{"formula": "Al3AsSb2", "sg": "Imm2", "xc": "HSE06@PBE", "theoretical bandgap [eV]": 1.6}
{"formula": "GeZrO4", "sg": "Pmn21", "xc": "DFT-PBEsol", "electron effective mass m* [m_0]": 0.39}
{"formula": "OsRb2Br6", "sg": "Fm-3m", "xc": "DFT-PBEsol", "formation energy [eV per atom]": -1.1}
{"formula": "LiH2N", "sg": "P42/ncm", "xc": "DFT-r2SCAN", "electron effective mass m* [m_0]": 0.51}